Calculated properties

Al4Ga3AuCu6O14 [R3] by DFT-r2SCAN -> enthalpy of formation -1.92 eV per atom
HfScLi2N3 [P2_1/m] by DFT-r2SCAN -> volumetric mass density 6.42 g/cm3, ΔE vs. competing phases 4 meV per atom, atomization energy per atom 5.58 eV per atom